DFT results

C8H8OSe2 [P-1] (P = 0.5 GPa) was studied in BEEF-vdW, where its hole mass (harmonic mean over directions) equals 2.344 m_e. Within rVV10, C9H7N5 [P-1] (P = 4.5 GPa) (remark: doubtful: the cell isn't fully relaxed) is found to have a hole mass (harmonic mean over directions) of 1.745 m_e. Within mBEEF, C26H8Br2F14N2O4 [P-1] (P = 1 GPa) (remark: doubtful) is found to have a hole mass (harmonic mean over directions) of 4.982 m_e. BrClIY [P-1] was studied in DFT-r2SCAN (remark: doubtful), where its hole mass (harmonic mean over directions) equals 0.872 m_e.